Calculated properties

| crystal | space group | case | theory | remark | pair interaction energy E_int (negative values indicate attraction) [eV] |
|---|---|---|---|---|---|
| Ga13Pb2Al10N25 | P1 | widely separated impurity pair | r²SCAN+rVV10 | doubtful: the reference from which the result counts may be unsound | -0.189 |